First-principles data

[r2SCAN+rVV10] La2 Se4 Sr1 in No. 122: G = 34 GPa, modulus of elasticity = 87 GPa